How well do first-principles methods describe FeO(OH)·H2O (P21/c)?

Density
- lab: 3120 kg/m³, or 3.12 g/cm³ (monoclinic)
- calculated, r2SCAN+U+rVV10: 3.53 g/cm³